At the HISS+SOC level, the (100) surface plane of Al2AuPtCa in P4/nmm, No. 129 (8.6 Å slab) (remark: doubtful) shows a density of states within about 0.2 eV of the Fermi level of 0.439 states/eV per atom.

At the DFT (PBEsol) level, substitutional Pt on the Al site in B2 AlPd in Pm-3m, No. 221 (dopant: Pt, 12.5%) shows a density of states within about 0.4 eV of the Fermi level of 0.365 states/eV per atom.

At the GAM level, substitutional Bi on the Ge site in Ti2Hf3Ge3 in P63/mcm, No. 193 (1 in every 12 substituted) shows a density of states within about 0.4 eV of the Fermi level of 0.615 states/eV per atom.

According to HISS, the (110) surface plane of W5V3 in P4/mmm, No. 123 (4.4 Å slab) has a calculated band gap of 0.0 eV.

According to PET-OMat-S (machine-learned potential), Sn8Rh4La3Ca in Cm, No. 8 has a formation energy of -0.7 eV per atom.

At the PET-MAD-S 1.6 (machine-learned potential) level, W2B2C in Imm2, No. 44 (remark: doubtful: the cell and its end members may not have kept one structure) shows an energy of mixing from W2B3 and W2C3 in the Imm2 structure of 225.5 meV/atom.

According to r2SCAN meta-GGA, In5Zr2Mg in Pbam, No. 55 has a lattice constant a of 6.260 Å, a lattice constant b of 12.55 Å and a lattice constant c of 4.446 Å.

According to N12, Bi6Te3S5 in Cm, No. 8 (remark: doubtful: it includes the strain energy of another functional's geometry) has an energy of mixing from Bi3Te4 and Bi3S4 in the R-3m structure of 9.143 meV/atom.

According to HSE06 hybrid DFT, a neutral Si vacancy in Fe4ScSi2 in P42/mnm, No. 136 (28 atoms/cell) has a density of states within about 0.4 eV of the Fermi level of 0.433 states/eV per atom, a spin polarisation near the Fermi level of -22.84 %, a net spin moment of the cell of 39.86 μB and a largest spin moment on one atom of 2.905 μB.

At the HISS+SOC level, the (010) surface plane of Sn2AuPdLa in P21/m, No. 11 (9.2 Å slab) shows a work function of 4.3 eV.

At the DFT (PBEsol) level, Se substituting for N (site 6 of 6) in HfZr4NbN6 in P3m1 (1 in 18) shows a substitution energy of 3.6 eV.

At the DFT-LDA level, a neutral S vacancy (next to 2 Cd and 2 Hg) in Hg2CdS3 in I-4m2, No. 119 (30-atom supercell, elemental reference states) (remark: doubtful: it includes the strain energy of another functional's geometry) shows a formation energy of 2.4 eV.